Simulation summary

Calculations on substitutional Nb on the Zr site in amorphous Cu<sub>50</sub>Zr<sub>50</sub> (unweighted average over sites) with DFT (r2SCAN) (remark: not checked against measurements; a learned potential made the glass; only 1 site gave a value; sites were chosen for an easy hop of the host's atom) yield a binding energy to a neighbouring Zr vacancy (positive if they attract) of -0.26 eV and a barrier to hop into a neighbouring Zr vacancy of 0.59 eV.